formula & theory & remark & defect segregation energy, E_seg, from the RhAl bulk to the boundary (negative for attraction) [eV] \\
\hline
diffusion of the pair of substitutional P and a vacancy on Rh sites along the Σ5 (310)[001] symmetric tilt grain boundary in CsCl-type RhAl & DFT-r2SCAN & not checked against measurements & -2.87 \\